molybdenum phosphide (No. 187), Ni dissolved, rich limits set by the pure elements or spontaneous vacancies, ignoring other compounds by DFT-r2SCAN (remark: this method missed its lab check; this route is in doubt) => activation energy for P-vacancy-mediated diffusion at equilibrium under Mo-rich conditions, referenced to the most stable site 3.65 eV, Q (V_P mechanism, equilibrium, P-rich, from the most stable site) 7.51 eV